Simulation summary

## AgInTe2 [R-3m]
PET-OMAD-S (machine-learned potential) results
Voigt–Reuss–Hill shear modulus: 20.31 GPa
polycrystalline Young's modulus (Hill): 54.29 GPa
C11: 81.74 GPa
C12: 38.04 GPa
C13: 47.13 GPa
C33: 69.78 GPa

## V5Mo2 [R-3m, #166]
PET-OMat-S (machine-learned potential) results
Voigt–Reuss–Hill shear modulus: 29.52 GPa
polycrystalline Young's modulus (Hill): 84.25 GPa
C11: 231.5 GPa
C12: 164.6 GPa
C13: 180.2 GPa
C33: 224.6 GPa

## Mg2ZnAl6 [C2/m, #12]
PET-MAD-S 1.6 (machine-learned potential) results
Voigt–Reuss–Hill shear modulus: 11.23 GPa
polycrystalline Young's modulus (Hill): 31.84 GPa
Hill-averaged Poisson ratio: 0.418
longitudinal sound velocity vl (polycrystalline): 5.311 km/s
transverse sound velocity vt of the polycrystalline aggregate: 1.997 km/s
Debye temperature ΘD from the average sound velocity: 257.1 K

## Ag2AlGaO4 [P-3m1, #164], superlattice, 1/1 stacking
PET-OMAD-S+D3(BJ) (machine-learned potential) results
Voigt–Reuss–Hill shear modulus: 53.59 GPa
polycrystalline Young's modulus (Hill): 145.1 GPa
maximum phonon frequency at Γ (simulation cell): 730.0 cm⁻¹
Hill-averaged Poisson ratio: 0.354

## Sc3GeTe2 [Immm, #71]
PET-OMAD-S (machine-learned potential) results
Voigt–Reuss–Hill shear modulus: 45.80 GPa
polycrystalline Young's modulus (Hill): 112.5 GPa
Hill-averaged Poisson ratio: 0.229
longitudinal sound velocity vl (polycrystalline): 4.843 km/s
transverse sound velocity vt of the polycrystalline aggregate: 2.873 km/s
Debye temperature ΘD from the average sound velocity: 332.7 K

## CsI [Fm-3m]
LDA results
Voigt–Reuss–Hill shear modulus: 5.16 GPa
polycrystalline Young's modulus (Hill): 13.73 GPa
total energy with respect to the CsCl structure type: 38.22 meV atom⁻¹
Hill-averaged Poisson ratio: 0.330
longitudinal sound velocity vl (polycrystalline): 2.207 km/s
experiment: CsI (CsCl structure, Pm-3m): longitudinal speed of sound 2.212 km/s (polycrystal, derived from elastic constants and density, VRH average); CsI (CsCl type, Pm-3m): Poisson's ratio 0.26; CsI (Pm-3m): Young's modulus 18 GPa; CsI (cubic, Pm-3m): shear modulus 7.1 GPa (polycrystal, 293 K)

## W2CrMo3 [Amm2, #38]
PET-OMat-S (machine-learned potential) results
Voigt–Reuss–Hill shear modulus: 118.3 GPa
polycrystalline Young's modulus (Hill): 307.8 GPa
maximum phonon frequency at Γ (simulation cell): 272.0 cm⁻¹
enthalpy of mixing ΔH_mix from the I4/mmm end members WCr2 and WMo2: 34.33 meV atom⁻¹
Hill-averaged Poisson ratio: 0.301
longitudinal sound velocity vl (polycrystalline): 5.690 km/s

## Ca3Ni2O5 [Immm, #71]
PET-OMat-S (machine-learned potential) results
Voigt–Reuss–Hill shear modulus: 68.44 GPa
polycrystalline Young's modulus (Hill): 169.7 GPa
Hill-averaged Poisson ratio: 0.240
longitudinal sound velocity vl (polycrystalline): 6.829 km/s
transverse sound velocity vt of the polycrystalline aggregate: 3.996 km/s
Debye temperature ΘD from the average sound velocity: 571.4 K

## BeGeSb2 [I-42d, #122]
GGA-PBEsol results
Voigt–Reuss–Hill shear modulus: 37.13 GPa
polycrystalline Young's modulus (Hill): 91.69 GPa
C11: 93.55 GPa
C12: 40.90 GPa
C13: 38.76 GPa
C33: 94.72 GPa

## PbSn4O9 [C2, #5]
MACE-MPA-0 (machine-learned potential) results
remark: doubtful: the cell is unstable against strain in DFT
Voigt–Reuss–Hill shear modulus: 19.91 GPa
polycrystalline Young's modulus (Hill): 54.91 GPa
Hill-averaged Poisson ratio: 0.379
longitudinal sound velocity vl (polycrystalline): 4.093 km/s
transverse sound velocity vt of the polycrystalline aggregate: 1.809 km/s
Debye temperature ΘD from the average sound velocity: 240.7 K

## CaAcGaO4 [I4mm, #107]
GGA-PBEsol results
Voigt–Reuss–Hill shear modulus: 64.62 GPa
polycrystalline Young's modulus (Hill): 169.2 GPa
C11: 232.6 GPa
C12: 107.0 GPa
C13: 118.0 GPa

## LaAgCdP2 [P3m1, #156]
PET-OMAD-S (machine-learned potential) results
Voigt–Reuss–Hill shear modulus: 30.83 GPa
polycrystalline Young's modulus (Hill): 81.35 GPa
C11: 130.2 GPa
C12: 48.62 GPa
C13: 51.30 GPa
C33: 113.8 GPa

## Rb5ClI4 [Immm]
PET-MAD-S 1.6 (machine-learned potential) results
Voigt–Reuss–Hill shear modulus: 6.54 GPa
polycrystalline Young's modulus (Hill): 16.35 GPa
Hill-averaged Poisson ratio: 0.249
longitudinal sound velocity vl (polycrystalline): 2.403 km/s
transverse sound velocity vt of the polycrystalline aggregate: 1.389 km/s
Debye temperature ΘD from the average sound velocity: 126.7 K

## Sn2GeSi [P3m1, #156]
PET-MAD-S 1.6 (machine-learned potential) results
Voigt–Reuss–Hill shear modulus: 25.47 GPa
polycrystalline Young's modulus (Hill): 65.78 GPa
C11: 85.48 GPa
C12: 36.05 GPa
C13: 30.85 GPa
C33: 108.0 GPa

## ZrTiSnS6 [P3m1, #156]
PET-OMAD-S+D3(BJ) (machine-learned potential) results
Voigt–Reuss–Hill shear modulus: 32.71 GPa
polycrystalline Young's modulus (Hill): 80.57 GPa
C11: 141.4 GPa
C12: 34.14 GPa
C13: 17.72 GPa
C33: 65.02 GPa

## MgHg3SeTe3 [R3m, #160]
GGA-PBEsol results
Voigt–Reuss–Hill shear modulus: 12.64 GPa
polycrystalline Young's modulus (Hill): 34.44 GPa
C11: 63.73 GPa
C12: 34.12 GPa
C13: 28.64 GPa
C33: 65.78 GPa